r2SCAN+rVV10 run on rhombohedral Ag2SnCl6 in R-3 finished: mean on-site force constant Φ_ii of Ag = 38 N/m, mean on-site force constant Φ_ii of Sn = 237 N/m, mean on-site force constant Φ_ii of Cl = 79 N/m
r2SCAN run on C15 CaNi2 in Fd-3m finished: mean on-site force constant Φ_ii of Ca = 93 N/m, mean on-site force constant Φ_ii of Ni = 95 N/m
r2SCAN run on trigonal Sc2In4O9 in P-3c1 finished: mean on-site force constant Φ_ii of Sc = 242 N/m, mean on-site force constant Φ_ii of In = 261 N/m, mean on-site force constant Φ_ii of O = 184 N/m
r2SCAN run on LaBiO2Te in I4mm finished: mean on-site force constant Φ_ii of La = 166 N/m, mean on-site force constant Φ_ii of Bi = 125 N/m, mean on-site force constant Φ_ii of O = 119 N/m, mean on-site force constant Φ_ii of Te = 60 N/m
r2SCAN run on tetragonal Sr4OF6 in P42/nmc finished: mean on-site force constant Φ_ii of Sr = 137 N/m, mean on-site force constant Φ_ii of O = 128 N/m, mean on-site force constant Φ_ii of F = 70 N/m
r2SCAN run on NaAg3S2 in Fd-3m finished: mean on-site force constant Φ_ii of Na = 31 N/m, mean on-site force constant Φ_ii of Ag = 62 N/m, mean on-site force constant Φ_ii of S = 94 N/m
r2SCAN+rVV10 run on monoclinic CrSnSe3 in P21/m finished: mean on-site force constant Φ_ii of Cr = 148 N/m, mean on-site force constant Φ_ii of Sn = 116 N/m, mean on-site force constant Φ_ii of Se = 102 N/m
r2SCAN+U run on rhombohedral Sc3CrO6 in R-3 finished: mean on-site force constant Φ_ii of Sc = 266 N/m, mean on-site force constant Φ_ii of Cr = 377 N/m, mean on-site force constant Φ_ii of O = 209 N/m